Calculated properties

BaPdF5 in C2/c by DFT (r2SCAN) → maximum local magnetic moment 0.45 Bohr magnetons, magnetic polarization J 0.00 T, ferromagnetic stabilization energy relative to the lowest competing magnetic order -68 meV per magnetic atom